{"formula": "SiSe2", "sg": "P-3m1", "xc": "HISS", "remark": "doubtful: it includes the strain energy of another functional's geometry", "total energy with respect to the C2221 structure [meV per atom]": 37.89}